Computed values

rev-vdW-DF2//r2SCAN+rVV10 run on AlMe2Cl adsorbed on GaN(10-10), with one NH2 on each top Ga and one H on each top N, coverage 1.01 per nm², intact (remark: not checked against measurements; counts from the monomer, though the vapour can be largely dimers) finished: adsorption energy (negative if bound) = -1.73 eV
rev-vdW-DF2 run on breakdown of CCO already adsorbed on rhodium (111) into CO* and adsorbed C (remark: this method missed its lab check) finished: activation barrier from the adsorbed reactant = 0.52 eV
LAK on r2SCAN geometries run on a-InGaZnO₄, Ga atom (neighbours O at 1.83, 1.86, 1.86 and 1.88 Å; nearest metal Zn at 3.08 Å; 4.58 Å from the defect) at an O vacancy (charge +1; the missing O was bonded to 1 In and 3 Zn; nearest metals Zn at 1.9 Å, Zn at 2.1 Å, In at 2.1 Å, Zn at 2.5 Å and Ga at 3.3 Å) (remark: a learned potential made the glass; it may ionize in a larger cell; this form is never the stable one in HSE06) finished: net s spin on the atom (in its PAW sphere) = 0.007 electrons, net p spin on the atom (in its PAW sphere) = 0.005 electrons, net d spin on the atom (in its PAW sphere) = 0.001 electrons
optB88-vdW//rev-vdW-DF2 run on cyclo[CH₂CH₂CH₂CHCH](ads) on Co(0001) (remark: the same calculation in rev-vdW-DF2 missed its lab check) finished: adsorption energy (negative if bound) = -1.06 eV, formation energy (against CH4(g) and H2(g)) = 3.74 eV
TASK on r2SCAN+rVV10 geometries run on (001)-oriented polar orthorhombic Hf₀.₅Zr₀.₅O₂ film (space group Pca2_1) between two short-circuited RuAl(110) electrodes, 8 cation planes thick, ordered alloy, CsCl-type RuAl strained to fit the film, abrupt single-domain model, polarization counted from cubic fluorite (remark: not checked against measurements) finished: out-of-plane electric field in the film (negative if it opposes the polarization) = -0.7 MV/cm
transition-state theory on rev-vdW-DF2//r2SCAN+rVV10 (no better than guessing on published processes) run on bare TiN(100) compared with a-Si₃N₄ terminated by 4.3 NH₂ and 4.3 NH groups per nm², initial uptake of (1-ethyl-1,4-cyclohexadiene)(ethylbenzene)ruthenium after the inhibitor pyridine (100 Pa; a full layer wherever it stays), precursor at 10 Pa (remark: this method missed its lab check on sticking probabilities; first steps on ideal surfaces, not a film's selectivity; one patch of a glass that a learned potential made; the limits are for a further step that takes 1 s or no time; the slab has a lower form; this approach missed its lab check on selectivity; uptake on Si3N4 is rough; uptake on TiN(100) may be too low) finished: lower limit of log10 of the uptake rate on TiN(100) over that on Si3N4 (150 °C) = -57.9, lower limit of log10 of the uptake rate on TiN(100) over that on Si3N4 (250 °C) = -46.5, lower limit of log10 of the uptake rate on TiN(100) over that on Si3N4 (350 °C) = -38.9, upper limit of log10 of the uptake rate on TiN(100) over that on Si3N4 (150 °C) = -51.8, upper limit of log10 of the uptake rate on TiN(100) over that on Si3N4 (250 °C) = -42.3, upper limit of log10 of the uptake rate on TiN(100) over that on Si3N4 (350 °C) = -35.9
optB88-vdW//r2SCAN+rVV10 run on W(110) (clean surface), inhibitor layer of 1-hexyne (bound by BuCCH → C6H9* + ½ H2), 1.48 nm² cell (remark: r2SCAN+rVV10 missed its lab check on layers' densities and losses) finished: reaction energy per added molecule (from 4 to 4.7 per nm²) = -3.18 eV
HSE06 on r2SCAN geometries run on amorphous phase of In-Ga-Zn-O with 1:3:6 cation stoichiometry, O atom (bonded to 1 In, 1 Ga and 1 Zn; to 1 In, 1 Ga and 2 Zn without the defect; 2.74 Å from the defect) at interstitial H (charge -1; as a hydroxyl; nearest metals Ga at 2.3 Å, Zn at 2.4 Å, Zn at 2.7 Å, Zn at 2.8 Å and In at 3.0 Å) (remark: such values missed their lab check; a learned potential made the glass; metals trap two of the electrons, and in HSE06 such forms are almost never as stable as charge +1; the sign means little, as η is near 1) finished: quadrupole coupling C_Q of ¹⁷O = 3.54 MHz
r2SCAN run on tantalum phosphide TaP in I4₁md, free-standing wire, 0.49 nm across and running along [100],, 4 atoms per repeat, as Ta2P2 finished: share of the bulk's bonds lost in the ideal cut (bonds of up to 3.03 Å) = 50 %, share of undercoordinated atoms in the ideal cut = 100 %
r2SCAN run on Li-Pd-Sn compound LiPd₂Sn in Fm3̄m (remark: not checked against measurements; the lattice has imaginary phonons at 295 K in one or more functionals) finished: Fermi surface area summed over both spins = 36.9 Å⁻², mean Fermi velocity = 9.82 ×10⁵ m/s, density of states at the Fermi level = 0.371 states/(eV atom)
HSE06 on r2SCAN geometries run on amorphous phase of In-Ga-Zn-O with 1:3:2 cation stoichiometry, O atom (bonded to 2 Ga and 2 Zn; to 1 Ga and 3 Zn without the defect; 1.65 Å from the defect) at an O vacancy holding one H (charge -1; as H on metal; the missing O was bonded to 1 Ga and 3 Zn; nearest metals Ga at 1.6 Å, Zn at 1.6 Å, Ga at 2.0 Å, Ga at 3.2 Å and Ga at 3.3 Å) (remark: such values missed their lab check; a learned potential made the glass; it may ionize in a larger cell; metals trap two of the electrons, and in HSE06 such forms are almost never as stable as charge +1; the sign means little, as η is near 1) finished: quadrupole coupling C_Q of ¹⁷O = 2.83 MHz
rev-vdW-DF2 run on adsorbed-state dissociation Al(CH₃CH(CH₂)CH₃)(CH₂CHCH₂)* → Al(CH₂CHCH₂)* + CH₃CH(CH₂)CH₃* on RhAl(110) terminated by both Al and Rh finished: Al-C distance in the transition state (breaking bond) = 2.72 Å, magnitude of the transition state's imaginary frequency (rigid slab) = 123 cm-1, net Bader charge on the adsorbate in the transition state = 0.40 e, zero-point correction to the forward barrier = -0.06 eV
harmonic transition-state theory on optB88-vdW//rev-vdW-DF2 run on decomposition of adsorbed C₂H₂ to adsorbed CHC and adsorbed H on the silicon-terminated (101̄1) face of hexagonal MoSi₂ (remark: the same calculation in rev-vdW-DF2 missed its lab check on barriers) finished: log10 of the forward rate constant in s⁻¹ (200 °C) = -1.4, log10 of the forward rate constant in s⁻¹ (300 °C) = 1.2, log10 of the forward rate constant in s⁻¹ (400 °C) = 3.0, log10 of the backward rate constant in s⁻¹ (300 °C, per site at unit coverages) = 1.2, log10 of the reaction probability per collision from the gas (300 °C) = 0.0
optB88-vdW//r2SCAN+rVV10 run on a-Si₃N₄ with 4.3 NH₂/nm² and 4.3 NH/nm², dicarbonyl(cyclopentadienyl)cobalt adsorbed, 1.16 nm² cell (remark: not checked against measurements; one patch of a glass that a learned potential made; the slab has a lower form) finished: molecular adsorption energy (negative if bound) = -0.81 eV
PBE0-D3(BJ) run on gas-phase reaction WCp2H2 + NH3 → WCp2H(NH2) + H2 (remark: not checked against measurements; the barrier from the reactants' complex may be much higher) finished: activation enthalpy at 298 K (one step, from separated reactants) = 242.9 kJ/mol, activation entropy at 298 K and 1 bar (one step, from separated reactants) = -140 J/(mol K)
HISS run on V_O near the a-SiO₂/1L-MoS₂ interface, 1.8 Å into the amorphous SiO2 from interface 1, at a site bonded to 2 Si, Fermi level at the VBM of monolayer MoS2, against O2 molecules (remark: one site in one model; not checked against measurements) finished: formation energy (charge 0) = 5.99 eV
rev-vdW-DF2 run on AlH3Cl adsorbed on Ir(111) (remark: a bond is so stretched that an adsorbate may be little more than its pieces) finished: shortest bond from adsorbate Al to surface Ir = 2.47 Å, shortest bond from adsorbate H to surface Ir = 1.63 Å, Al-Cl bond length within the adsorbate = 2.09 Å
r2SCAN run on amorphous In-Ga-Zn oxide (In:Ga:Zn = 1:2:1), Zn atom (bonded to 5 O; to 4 O without the defect; 3.95 Å from the defect) at an O vacancy holding two H (charge 0; as two H on metals; the missing O was bonded to 1 In, 2 Ga and 1 Zn; nearest metals Zn at 1.9 Å, Ga at 2.0 Å, In at 2.2 Å, Ga at 3.0 Å and Ga at 3.2 Å) (remark: not checked against measurements; a learned potential made the glass; includes a lasting rearrangement of the glass; with the core hole its sign may differ) finished: initial-state Zn 1s binding-energy shift (relative to its element's mean in the defect-free film) = -0.35 eV, initial-state Zn 1s binding-energy shift (relative to the same atom without the defect) = -0.77 eV
ωB97X-D3(BJ) run on reactant complex of the gas-phase reaction HfCpCl3 + SiH3OH → Hf(OSiH3)CpCl2 + HCl, singlet; second reactant: a molecular model of a lone silanol, in its smallest model; surface modeled: silica finished: entropy at 298 K and 1 bar relative to the separated reactants = -181.2 J/(mol K), total Hirshfeld charge on the first reactant's atoms = -0.12 e
r2SCAN+rVV10 run on clean Si(001)-2×1, reaction SiHCl(g) → SiHCl* (addition to dangling bonds; the Si atom bridges the two sites) at the two atoms of one dimer (bare Si and bare Si), 2.36 nm² cell finished: zero-point correction to the reaction energy (from the separated reactants to the product) = 0.11 eV
r2SCAN + Landauer transport run on the Mo-terminated A15 Mo3Al(001) / 8.2 O atoms per nm² / AlMo2-terminated A15 Mo3Al(001) junction, listed from the bottom up, close-packed rows parallel (remark: this method missed its lab check on sharp joins of pure metals; an idealized interface; it has moments that may be an artifact; a lower structure may exist) finished: specific resistance = 2.91 fΩ m², mean electron reflection probability = 62.1 %, Landauer conductance per area = 0.2137 ×10¹⁵ S/m²
transition-state theory on HSE06-D3(BJ)//r2SCAN+rVV10 run on methylated amorphous SiO₂ with 2.8 × 10¹⁴ Si-CH₃/cm² and 1.4 × 10¹⁴ OH/cm² (SiOCH model), reaction Ru(tmm)(CO)3 → Ru(tmm)(CO)2* + CO (Ru(tmm)(CO)3 = tricarbonyl(trimethylenemethane)ruthenium) at a full inhibitor layer of HCOOH (bound by HCOOH + OH* → CHO2* + H2O; 1.4 per nm²), 1.45 nm² cell, gas at 10 Pa (remark: not checked against measurements; an unconfirmed saddle; one patch of a glass that a learned potential made; the slab may have a lower form; with estimated vibrations) finished: log10 of the net rate per site in s⁻¹, ignoring competing reactions (150 °C) = -15.9, log10 of the net rate per site in s⁻¹, ignoring competing reactions (250 °C) = -13.0, log10 of the net rate per site in s⁻¹, ignoring competing reactions (350 °C) = -10.9
rev-vdW-DF2 run on NH₂/H-terminated AlN(101̄0) (one NH₂ on each surface Al, one H on each surface N), band of the scissor of NH2 bonded to Al and Hf (one mode per cell) at the reacting site after the step N-H* + Hf(NEtMe)4 → N-Hf(NEtMe)3* + HNEtMe, 0.9 nm² cell (remark: not checked against measurements; the product may have lower forms) finished: infrared intensity (per cell, field normal to the surface) = 0.2 km/mol
r2SCAN-D4//ωB97X-D3(BJ) run on the gas-phase dissociative electron attachment e⁻ + MoMe2 → MoMe⁻ + CH3 (remark: not checked against measurements) finished: thermochemical threshold energy at 0 K = 1.85 eV
r2SCAN+rVV10 run on Cu_5/(2×1)-O/Mo(110) (θ_O = 0.5 ML, O at 3-fold hollow sites), lowest heaped or upright form finished: shortest Cu-Cu distance within the cluster = 2.30 Å, shortest distance to a surface O atom = 1.94 Å, net Bader charge on the cluster = 0.39 e, net Hirshfeld spin moment on the cluster = 0.0 μB, adhesion energy against the free cluster frozen in this shape (positive if bound) = 7.45 eV
r2SCAN + a Boltzmann size-effect model run on β-MgPd₃, (110) top surface, current in that plane and perpendicular to [001], single crystal with fully diffuse surfaces (remark: not checked against measurements; its bulk resistivity comes from a calculation that missed its lab check) finished: square-wire resistivity at 295 K (5 nm wide) = 27.0 μΩ cm, square-wire resistivity at 295 K (10 nm wide) = 18.1 μΩ cm, square-wire resistivity at 295 K (20 nm wide) = 13.3 μΩ cm
B2GP-PLYP-D3(BJ)//ωB97X-D3(BJ) run on the gas-phase ion-pair formation e⁻ + Ru(OH)4 → Ru(OH)3⁺ + OH⁻ + e⁻ (remark: not checked against measurements) finished: thermochemical threshold energy at 0 K = 9.57 eV
LDA run on wurtzite-type AlN with lanthanum substituted on 16.7% of the cation sites, stress-free, one quasi-random Al40La8N48 cell, single domain (remark: the same calculation in r2SCAN+rVV10 missed its lab check) finished: piezoelectric constant d33 = 7.2 pm/V, piezoelectric constant d31 = -3.5 pm/V, piezoelectric constant d15 = -8.4 pm/V, piezoelectric constant d33,f of a clamped film (along c) = 4.60 pm/V
PBEsol + Landauer transport run on Σ31 (651)[-111] symmetric tilt grain boundary in CsCl-type IrAl (remark: the same calculation in r2SCAN missed its lab check on pure metals' clean boundaries; may not be converged) finished: specific resistance = 5.82 fΩ m², mean electron reflection probability = 65.4 %, Landauer conductance per area = 0.1125 ×10¹⁵ S/m²
ωB97M-V//PBE0-D3(BJ) run on the gas-phase reaction Al(C2H5)3 → AlH(C2H5)2 + C2H4 (remark: this method missed its lab check on main-group barriers) finished: activation enthalpy at 298 K (one step) = 123.7 kJ/mol
rev-vdW-DF2//r2SCAN+rVV10 run on AlMe2Cl adsorbed on bare Si0.5Ge0.5(100), with buckled dimers (p(2×2)), coverage 0.82 per nm², reacted: split into AlCH3Cl (on Ge and Si) and CH3 (on Si), 1 Al-C bond opened (remark: the same calculation in r2SCAN+rVV10 missed its lab check; one random arrangement of the alloy; counts from the monomer, though the vapour can be largely dimers; other products may be lower) finished: reactive adsorption energy from the gas (negative if exothermic) = -2.05 eV
B2GP-PLYP-D3(BJ)//ωB97X-D3(BJ) run on gas-phase dissociative electron attachment e⁻ + BEtCl → BEt + Cl⁻ (remark: not checked against measurements) finished: thermochemical threshold energy at 0 K = 0.67 eV